| Crystal | Space group | Case | Theory | Remark | Nearest-neighbour W–Se distance, charge state -1 [Å] | off-centre displacement of the W atom at charge -1 [Å] | Nearest-neighbour W–Se distance, charge state -2 [Å] | off-centre displacement of the W atom at charge -2 [Å] |
|---|---|---|---|---|---|---|---|---|
| orthorhombic Sb2Se3 | Pnma | W on Sb's site, on the 4c site with 5 Se neighbours at a mean 2.84 Å | r2SCAN+rVV10 | this charge state isn't settled | 2.56 | 0.40 | 2.54 | 0.27 |